DFT results

When MnHfSb₂O₈ (No. 65) is calculated with HSE06, the magnitude of the largest Mn magnetic moment within atomic spheres is 4.24 Bohr magnetons.
We ran r2SCAN on Ti₃WC₄ (titanium tungsten carbide) (No. 166) and found that its formation enthalpy is -0.75 eV atom⁻¹.
When RbLu(SeO₄)₂ (No. 12) is calculated with r2SCAN shifted to the HSE06 gap, the refractive index n_b at 589 nm is 1.62, the n(589 nm) for E ⊥ bc is 1.62 and the n (E ∥ c, λ = 589 nm) is 1.65.
When Rb₃NaNp₂Se₆ (rubidium sodium neptunium selenide) (No. 12) is calculated with r2SCAN+rVV10, the Rb 4p orbital occupancy per atom is 6.0, the occupied Rb 4p band centre relative to the VBM is -10.45 eV, the Np 6d orbital occupancy per atom is 2.3, the Np 5f orbital occupancy per atom is 3.9, the occupied Np 5f band centre relative to the VBM is -0.60 eV and the Se 4p orbital occupancy per atom is 4.7.
When C₄H₇CuNO₅ (No. 14) is calculated with r2SCAN+rVV10, the hole effective mass along the b axis is 2.6 mₑ and the hole mass along an axis tilted 11° from [101] is 30 mₑ.
When AsTeCl (No. 156) is calculated with r2SCAN+rVV10, the conduction-band effective mass is 0.22 mₑ.
When Sr₂Pd₄Zn₅ intermetallic (No. 69) is calculated with r2SCAN, the interband part of Im ε(ω) at a photon energy of 0.5 eV is 65, the interband part of Im ε(ω) at a photon energy of 0.75 eV is 40, the interband part of Im ε(ω) at a photon energy of 1 eV is 48, the interband part of Im ε(ω) at a photon energy of 1.25 eV is 31, the interband part of Im ε(ω) at a photon energy of 1.5 eV is 24 and the interband part of Im ε(ω) at a photon energy of 2 eV is 11.
When Cu₂GaAlS₄ (copper gallium aluminum sulfide) (No. 82) is calculated with r2SCAN, the formation enthalpy is -0.84 eV atom⁻¹.
When calcium pyroniobate (Ca₂Nb₂O₇) (No. 36) is calculated with r2SCAN, the bulk modulus of elasticity is 109 GPa.
We ran r2SCAN on LiSbP₂O₇ (No. 4) and found that its formation enthalpy is -2.19 eV atom⁻¹.
When ordered NiSe₀.₅S₀.₅ (No. 35) is calculated with r2SCAN, the elastic modulus c44 is 20.2 GPa, the elastic modulus c55 is 18.7 GPa and the elastic modulus c66 is 23.3 GPa.
When SrAg₂GaAl intermetallic (No. 129) is calculated with r2SCAN, the R at λ = 450 nm is 68 %, the R at λ = 550 nm is 77 %, the R at λ = 633 nm is 76 % and the R at λ = 650 nm is 77 %.
We ran r2SCAN on distrontium silicide (Sr₂Si) (No. 194) and found that its solar absorptance of an opaque sample is 56 %, its T_vis of a 10 nm film is 25 %, its width of the hyperbolic region is 0.00 eV and its interband ε_2 averaged over 800–2500 nm is 7.4.
We ran r2SCAN on Ti6CN (P-31c) and found that its formation enthalpy is -0.78 eV atom⁻¹.
When Rb₂SrBr₄ (rubidium strontium bromide) (No. 55) is calculated with r2SCAN+rVV10, the minimum strontium–bromine bond distance d_min is 2.99 Å and the minimum rubidium–bromine bond distance d_min is 3.37 Å.
When GaTaBr₆ (gallium tantalum bromide) (No. 12) is calculated with r2SCAN, the band gap E_g neglecting spin-orbit coupling (r2SCAN) is 0.84 eV.
We ran r2SCAN on copper(II) molybdate-III (No. 2) and found that its mean Bader basin volume V_Bader of Cu is 9.2 Å3, its mean Bader basin volume V_Bader of Mo is 8.9 Å3 and its mean Bader basin volume V_Bader of O is 12.2 Å3.
We ran HSE06 on C8H8Cl2O6 (P21/c) and found that its calculated E_g (direct) is 3.81 eV and its calculated band gap with SOC is 3.81 eV.
We ran r2SCAN on Y₃Ir₂Sn₄ intermetallic (No. 12) and found that its Y-4d N(E_F) per eV per Y atom is 0.57, its Ir-5d N(E_F) per eV per Ir atom is 0.42, its Sn-5s N(E_F) per eV per Sn atom is 0.020 and its Sn-5p N(E_F) per eV per Sn atom is 0.21.
We ran r2SCAN on Sc₆P₃Se₂S (No. 12) and found that its ρλ along the worst axis is 24.0 ×10⁻¹⁶ Ω m².
We ran r2SCAN on LiTl₄F₅ (lithium thallium fluoride) (No. 87) and found that its valence-band separation E_v1 − E_v2 is 0.65 eV.
When Rh2PtSn4 (R-3m) is calculated with r2SCAN, the interband part of Im ε(ω) at a photon energy of 3 eV is 14 and the interband part of Im ε(ω) at a photon energy of 5 eV is 9.0.
When HfMnCo₂Ir₂Ga₂ (No. 115) is calculated with r2SCAN, the total DOS at the Fermi energy calculated with SOC is 0.23 per eV per atom.
When Sc₆Co₂Zn intermetallic (No. 71) is calculated with r2SCAN, the mean Bader charge on scandium atoms is 1.16 e, the mean Bader charge on cobalt atoms is -2.33 e and the mean Bader charge on zinc atoms is -2.27 e.